ordered ZnS0.25Se0.75 in P3m1 | PBEsol (remark: without LO-TO splitting) | highest-frequency Γ mode without LO–TO splitting: 314 1/cm
Sc2AlN3 in Immm, -1.5% uniaxial strain along [001] | MS2 | computed direct band gap: 1.988 eV
PtTa in P4/nmm | r2SCAN | elastic stiffness coefficient c13: 189.1 GPa | elastic stiffness coefficient c33: 354.0 GPa | elastic stiffness coefficient c44: 130.2 GPa | Poisson's ratio (Voigt–Reuss–Hill average): 0.336
Cd4Se3Te in Pmmm | r2SCAN | atomic volume: 24 Å^3/atom
CaAu2In in Fm-3m | rSCAN | electronic DOS in a window of about ±0.2 eV centered on the Fermi energy: 0.364 states/eV per atom | average Fermi velocity: 10.17 10⁵ m/s
1T-VTe2 in P-3m1, -1.5% biaxial strain in the (0001) plane | rVV10 (remark: without LO-TO splitting) | highest-frequency Γ mode without LO–TO splitting: 256 1/cm
Y3CdC in Pm-3m | PBEsol (remark: without LO-TO splitting) | highest-frequency Γ mode without LO–TO splitting: 248 1/cm
Mg2HgCd2S5 in R3m | GAM | formation energy per atom: -0.6 eV per atom
Ga8P4As3Sb in P3m1 | GFN1-xTB (tight binding) (remark: without LO-TO splitting) | highest-frequency Γ mode without LO–TO splitting: 344 1/cm
YAl5 in P4/mmm | LDA (remark: doubtful) | electronic DOS in a window of about ±0.2 eV centered on the Fermi energy: 0.465 states/eV per atom
In2Al3P5 in I-4m2, at 1 GPa | PET-MAD-S 1.6 (machine-learned potential) (remark: without LO-TO splitting) | highest-frequency Γ mode without LO–TO splitting: 458 1/cm
Be3Hg2S4Se in R3m | TPSSh | computed band gap: 0.2 eV